DFT results

- ZrV4Mo intermetallic [No. 216], Nb(V) center, site fraction 1/16: optB86b-vdW (remark: doubtful: it includes the strain energy of another functional's geometry) substitution energy E_sub 0.31 eV
- D019 WIr3 [P63/mmc], Rh substituting for W, 1 in 6: PET-OMAD-S (machine-learned potential) substitution energy E_sub 1.65 eV
- Ba5Pt2In intermetallic [No. 69], Ge(In) center, site fraction 1/4: PET-OMat-S (machine-learned potential) substitution energy E_sub -0.22 eV
- iridium platinum silicide IrPtSi4 [No. 70], Sb(Si) center, site fraction 1/16: r2SCAN+SOC (remark: doubtful: it includes the strain energy of another functional's geometry) substitution energy E_sub 1.46 eV